Simulation summary

Formula; Case; Method; Remark; Vacuum work function [eV]
Fe2BiCl; sheet; DFT-PBEsol; doubtful; 4.36
PdTa2S5Se; sheet, uniaxially strained by +3% along a shortest lattice vector; PW91; doubtful; 5.62
MnPS3; sheet; DFT-PBEsol; not the ground state; 5.15
TaSe2; sheet; DFT-r2SCAN; -; 4.74
C; sheet; rVV10; doubtful; 4.29
Sn4S5Te2Se; sheet, -0.5% biaxial strain in its plane; DFT-PBE; doubtful; 5.03
Se3Br; sheet; DFT-PBEsol; -; 5.27
HfSnSe4; sheet; HSE03; doubtful: the step to a band edge, which was taken from another method's bands, may not hold here; 6.11
Nb2MoReSeS7; sheet; DFT-r2SCAN; doubtful; 5.57
WMo2ReTe8; sheet; DFT-PBEsol; -; 3.22
TiVS4; sheet, with the lattice vectors of HfVS4; DFT-PBEsol; -; 5.88
HfSnSSe3; sheet; DFT-PBEsol; -; 5.87
FeTe; sheet, on the lattice of FeSe; DFT-PBE; -; 4.32
NbSe2; sheet, -0.75% in-plane biaxial strain; DFT-PBE; -; 5.51
SnSeTe; sheet, +2.4% biaxial strain in its plane; DFT-PBEsol; doubtful; 5.20
HfReS2Se2; sheet, with the lattice vectors of MoReS2Se2; DFT-r2SCAN; doubtful; 5.76